DFT results

Formula	Space group	Case	Theory	Substitutional energy [eV]
beta-hafnium molybdate	C2/c, monoclinic	bismuth incorporated on the hafnium sublattice, 1 in 4	DFT (PBEsol)	8.1